DFT results

- CaMgRh₄O₈ (space group F4̄3m, no. 216): DFT-PBEsol (remark: doubtful: it includes the strain energy of another functional's geometry) energy of mixing from MgRh2O4 and CaRh2O4 in the Fd-3m structure 14.65 meV/atom